Q: What does r²SCAN+rVV10 give for the P21/c monoclinic phase of Hf0.5Zr0.5O2 with C dopants occupying 6.25% of cation sites (fully relaxed, single Hf15Zr15C2O64 SQS)?
A: The mean Bader charge of C is 2.39 e, the mean Bader charge of Hf is 2.72 e, the mean Bader charge of Zr is 2.68 e and the mean Bader charge of O is -1.34 e.

Task: estimate the r²SCAN+rVV10 result for the P21/c monoclinic phase of ZrO2 with C dopants occupying 3.12% of cation sites (fully relaxed, single Zr31CO64 SQS).
Answer: mean Bader charge of C 2.39 e, mean Bader charge of Zr 2.68 e and mean Bader charge of O -1.34 e